Ti2Te (Cmcm) | r²SCAN | 3d orbital population per Ti atom (occupied states): 3.1 | centroid of the occupied Ti 3d PDOS (E_F = 0): -1.48 eV | 5s orbital population per Te atom (occupied states): 1.7 | centroid of the occupied Te 5s PDOS (E_F = 0): -13.20 eV | 5p orbital population per Te atom (occupied states): 4.3 | centroid of the occupied Te 5p PDOS (E_F = 0): -5.14 eV
MgZrRuRh (P4mm) | r²SCAN | 4d orbital population per Zr atom (occupied states): 2.9 | centroid of the occupied Zr 4d PDOS (E_F = 0): -2.56 eV | 4d orbital population per Ru atom (occupied states): 7.6 | centroid of the occupied Ru 4d PDOS (E_F = 0): -1.80 eV | 4d orbital population per Rh atom (occupied states): 8.6 | centroid of the occupied Rh 4d PDOS (E_F = 0): -2.39 eV
C13H16N2S (P-1) | r²SCAN+rVV10 | 3p orbital population per S atom (occupied states): 4.4 | occupied S 3p band center relative to the valence band maximum: -1.24 eV
SrPdAgSn2 (I-4m2) | r²SCAN | 4d orbital population per Pd atom (occupied states): 9.4 | centroid of the occupied Pd 4d PDOS (E_F = 0): -2.92 eV | 4d orbital population per Ag atom (occupied states): 9.8 | centroid of the occupied Ag 4d PDOS (E_F = 0): -5.31 eV | 5s orbital population per Sn atom (occupied states): 1.5 | centroid of the occupied Sn 5s PDOS (E_F = 0): -7.53 eV
Sr3Ru2O7 (Ccce) | r²SCAN | 4d orbital population per Ru atom (occupied states): 5.9 | centroid of the occupied Ru 4d PDOS (E_F = 0): -4.25 eV | 2p orbital population per O atom (occupied states): 5.1 | centroid of the occupied O 2p PDOS (E_F = 0): -4.36 eV
TlSr2TaO6 (P21/c) | r²SCAN | 6s orbital population per Tl atom (occupied states): 0.8 | occupied Tl 6s band center relative to the valence band maximum: -5.66 eV | 6p orbital population per Tl atom (occupied states): 0.7 | occupied Tl 6p band center relative to the valence band maximum: -3.07 eV | 5d orbital population per Ta atom (occupied states): 2.4 | occupied Ta 5d band center relative to the valence band maximum: -3.20 eV
MgFeO3 (Pnma) | r²SCAN+U | 3d orbital population per Fe atom (occupied states): 5.6 | centroid of the occupied Fe 3d PDOS (E_F = 0): -6.26 eV | 2p orbital population per O atom (occupied states): 5.1 | centroid of the occupied O 2p PDOS (E_F = 0): -3.19 eV
C5H5CuN6O (P21/c) | r²SCAN+rVV10 | 2p orbital population per N atom (occupied states): 3.4 | occupied N 2p band center relative to the valence band maximum: -6.52 eV | 1s orbital population per H atom (occupied states): 0.5 | occupied H 1s band center relative to the valence band maximum: -8.42 eV
CuAgZn6 (Pmm2) | r²SCAN | 3d orbital population per Cu atom (occupied states): 9.8 | centroid of the occupied Cu 3d PDOS (E_F = 0): -3.45 eV | 4d orbital population per Ag atom (occupied states): 9.8 | centroid of the occupied Ag 4d PDOS (E_F = 0): -5.74 eV | 3d orbital population per Zn atom (occupied states): 10 | centroid of the occupied Zn 3d PDOS (E_F = 0): -7.93 eV
BaIrSb2 (Cmcm) | r²SCAN+rVV10 | 5p orbital population per Sb atom (occupied states): 3.7 | centroid of the occupied Sb 5p PDOS (E_F = 0): -3.29 eV
Ca5AgO6 (C2/m) | r²SCAN | 4d orbital population per Ag atom (occupied states): 9.6 | occupied Ag 4d band center relative to the valence band maximum: -3.18 eV | 2p orbital population per O atom (occupied states): 5.3 | occupied O 2p band center relative to the valence band maximum: -1.81 eV
TlBiMnBr6 (P-31c) | r²SCAN+U+rVV10 | 3d orbital population per Mn atom (occupied states): 5.2 | occupied Mn 3d band center relative to the valence band maximum: -3.26 eV | 4p orbital population per Br atom (occupied states): 5.4 | occupied Br 4p band center relative to the valence band maximum: -1.94 eV